Calculated properties

| Compound | Space group | Method | Result |
|---|---|---|---|
| TlCoSbF6 | #143 | r²SCAN+U | total magnetic moment per atom 0.33 μB/atom |
| Al5Sb3Te3 | #25 | r²SCAN+rVV10 shifted to the HSE06 gap | static index of refraction (electronic only) 2.90; electronic dielectric constant 8.38; refractive index at a wavelength of 589 nm 3.25; optical anisotropy Δn in the long-wavelength limit 0.042; birefringence at a wavelength of 589 nm 0.067; direct absorption onset at α = 1 μm⁻¹ 2.27 eV |
| Gd3MnI3 | #11 | r²SCAN+rVV10 | computed E_gap with SO coupling 0.00 eV |
| Zr6NiS2 | P-62m | DFT (r2SCAN) | orbital-resolved DOS at E_F for Zr 4d (eV⁻¹ per Zr atom) 0.61; orbital-resolved DOS at E_F for Ni 3d (eV⁻¹ per Ni atom) 0.47; orbital-resolved DOS at E_F for S 3p (eV⁻¹ per S atom) 0.054 |